| compound | case | method | remark | tilt of the tails from the surface normal [degrees] |
|---|---|---|---|---|
| clean Cu(100) | ordered monolayer of the amine C8H19N (R-NH2 → RNH2*, R = octyl), 3.94 molecules per square nanometre, with 1 in the computational cell | rev-vdW-DF2 | this kind of calculation missed its lab check; such tilts were far too large | 49 |